r2SCAN molecular dynamics run on initially clean Cu(111) with 4.6 H atoms added per nm², recoil ejection of CuH from the surface, CuH incl. shared ligands, outward surface-normal recoil of 5.276 eV (one trajectory), 9 Cu-Cu, 1 Cu-H, 2 H-Cu surface bonds, Cu 0.91 Å below the top atom, 0.66 nm² cell, 0 K finished: normal kinetic energy of CuH at 13.99 fs = 4.84 eV, normal kinetic energy of CuH at 27.17 fs = 4.50 eV, normal kinetic energy of CuH at 40.34 fs = 3.85 eV, normal kinetic energy of CuH at 57.94 fs = 2.66 eV, normal kinetic energy of CuH at 75.54 fs = 1.79 eV, normal kinetic energy of CuH at 102.15 fs = 0.85 eV